* hydroxyl-terminated monoclinic-phase HfO2(001) carrying 7.6 bridging OH groups per nm², after 0.9 OH groups per nm² were each replaced by one Cl, reaction OH(surface) + HCl(g) → Cl(surface) + H2O(g), A = 1.05 nm² per surface cell: HSE06//r2SCAN+rVV10 (remark: not checked against measurements) cumulative average reaction energy up to this coverage, starting from zero 0.08 eV
* reaction RuO2I(g) + e⁻ → RuO2⁺(g) + I⁻(g) + e⁻: ωB97M-V//ωB97X-D3(BJ) (remark: not checked against measurements) thermochemical threshold at 0 K 9.03 eV
* bare Pt(111), inhibitor layer of butylphosphonic acid (bound by BuPO3H2 → PC4H10O3* + ½ H2), 1.67 nm² cell: r2SCAN+rVV10 (remark: this method missed its lab check on layers' densities and losses) reaction energy per additional molecule on increasing the coverage from 3.6 to 4.2 nm⁻² -1.85 eV
* amorphous gallium-zinc oxide (1:1 Ga:Zn), O atom (bonded to 1 Ga and 2 Zn; 3.12 Å from the defect) at an O vacancy holding two H (charge 0; as two H on metals; the missing O was bonded to 2 Ga and 1 Zn; nearest metals Ga at 1.8 Å, Zn at 1.9 Å, Ga at 2.2 Å, Zn at 3.2 Å and Ga at 3.2 Å): HSE06 on r2SCAN geometries (remark: such values missed their lab check; a learned potential made the glass) ¹⁷O quadrupolar coupling constant C_Q 5.46 MHz
* amorphous indium-zinc oxide (1:2 In:Zn), 84 O atoms, pristine, quenched model 1: r2SCAN meta-GGA (remark: such values missed their lab check; a learned potential made the glass) mean absolute C_Q(¹⁷O) (all sites) 2.50 MHz, mean absolute value of C_Q (e²qQ/h) for ¹⁷O at the 9 sites bound to 3 metal centres 3.95 MHz, mean absolute value of C_Q (e²qQ/h) for ¹⁷O at the 72 sites bound to 4 metal centres 2.32 MHz, mean absolute value of C_Q (e²qQ/h) for ¹⁷O at the 3 sites bound to 5 metal centres 2.52 MHz
* gas-phase dissociative electron attachment e⁻ + SiHEt → SiEt + H⁻: CCSD(T)//ωB97X-D3(BJ) (remark: not checked against measurements) thermochemical threshold at 0 K 2.47 eV
* InF3(01-12), reaction In* + 3 F* + 3 H(Me2amd)(g) → In vacancy + In(Me2amd)3(g) + 3 HF(g) (Me2amd = N,N'-dimethylacetamidinate) at a top In atom (originally bonded to 6 F), A = 1.17 nm² per surface cell: ωB97M-V//r2SCAN+rVV10 (remark: r2SCAN+rVV10 missed its lab check on which materials etch) overall reaction energy per atom removed 4.29 eV
* LaOs4B4 in P4_2/n, no. 86, r²SCAN geometry: HSE06 + Boltzmann transport with a constant mean free path (remark: not checked against measurements) relative resistivity change in a transverse magnetic field (orbital effect, averaged over three axes, B times mean free path of 100 T nm) 2.0 %, relative resistivity change in a transverse magnetic field (orbital effect, averaged over three axes, B times mean free path of 1000 T nm) 42 %, longitudinal orbital magnetoresistance Δρ/ρ at Bℓ = 100 T nm, averaged over three axes 1.0 %, longitudinal orbital magnetoresistance Δρ/ρ at Bℓ = 1000 T nm, averaged over three axes 19 %
* low-density non-crystalline InGaZnO4 (mass density 4.75 g/cm³), Ga atom (bonded to 4 O; 2.68 Å from the defect) at an O vacancy (charge 0; the missing O was bonded to 1 In and 2 Ga; nearest metals Ga at 1.5 Å, In at 1.9 Å, Ga at 2.7 Å, Zn at 3.2 Å and Zn at 3.3 Å): r2SCAN meta-GGA (remark: not checked against measurements; a learned potential made the glass; with the core hole its sign may differ) ΔEB(Ga 1s, initial state) with respect to the pristine-film Ga average 0.29 eV, Ga 1s binding energy shift in the initial-state approximation, relative to the same atom without the defect 0.23 eV
* 4H-SiC in P6_3mc, no. 186, K_Si, site 2a, first shell 4 × C at 1.88 Å on average, μi = μi(elemental): HSE06 hybrid DFT (remark: not checked against measurements) defect formation enthalpy with the Fermi energy at midgap 10.04 eV, lowest-formation-energy charge state at midgap -1 e, formation energy at the VBM for charge state +1 8.91 eV, formation energy at the VBM for charge state 0 10.07 eV, formation energy at the VBM for charge state -1 11.61 eV, formation energy at the VBM for charge state -2 13.73 eV
* SbOCl3 → SbOCl2 + Cl (gas phase): CCSD(T)//ωB97X-D3(BJ) (remark: not checked against measurements) bond dissociation energy at 0 K 2.86 eV
* dissociation of SiClOC(CH3)(CHC(CH3)(O))* into acac* and SiCl* on Si-terminated PtSi(011) (b < a < c setting), acac: acetylacetonate: RPBE//rev-vdW-DF2 (remark: not checked against measurements) ΔE of reaction with adsorbates at infinite separation 0.47 eV
* surface step SiH4* + F* ⟶ SiH3* + HF* on RuSi(110) with the CsCl structure and mixed Ru/Si termination: harmonic transition-state theory on optB88-vdW//rev-vdW-DF2 (remark: the same calculation in rev-vdW-DF2 missed its lab check on barriers) common logarithm of the rate constant of the forward reaction in s⁻¹ per site, at 200 °C and unit coverages -1.0, common logarithm of the rate constant of the forward reaction in s⁻¹ per site, at 300 °C and unit coverages 1.5, common logarithm of the rate constant of the forward reaction in s⁻¹ per site, at 400 °C and unit coverages 3.3, log10 of the reverse rate constant in s⁻¹ at 300 °C, per site at unit coverages 8.3
* pristine Cu(111), tricarbonyl(trimethylenemethane)ruthenium adsorbed on a full inhibitor layer of acetylacetone (enol) (bound by Hacac → C5H7O2* + ½ H2; 2.7 per nm²), cell footprint 1.48 nm², gas pressure set to 10 Pa: transition-state theory on optB88-vdW//r2SCAN+rVV10 (remark: not checked against measurements; it binds more strongly between the inhibitors; rates may be too high at low temperature; with estimated vibrations) log10 θ_mol,eq (fractional, non-reactive) at 250 °C -9.6
* Al0.25Ga0.75N/Si3N4 heterostructure formed on the polar surfaces of Al0.25Ga0.75N, N atom (bonded to 3 Si at 1.65 to 1.76 Å; 3.0 Å from the defect's centre; 5.5 Å into the amorphous Si3N4 from the interface at the metal face (0001) of Al0.25Ga0.75N) at an N vacancy (charge +1; 3.4 Å into the amorphous Si3N4 from the interface at the metal face (0001) of Al0.25Ga0.75N) in a stack: PBEsol ΔSCF on HSE06 geometries (remark: atoms' shifts narrowly missed their lab check; one small model of the interface; includes this model's interface dipole) ΔEB(N 1s) with respect to the mean EB inside the Al0.25Ga0.75N without the defect 0.44 eV, ΔE_init(N 1s) relative to the mean binding energy inside defect-free Al0.25Ga0.75N -0.23 eV, core-hole relaxation part of the N 1s chemical shift with respect to the mean line inside the defect-free Al0.25Ga0.75N 0.67 eV
* adsorbed CH3NCH on Al-terminated RuAl(100): rev-vdW-DF2 Bader net charge Q_ads -0.97 e, ΔΦ_ads at an area of 1.07 nm² per adsorbate -0.30 eV, highest harmonic vibrational frequency of the adsorbate 2997 1/cm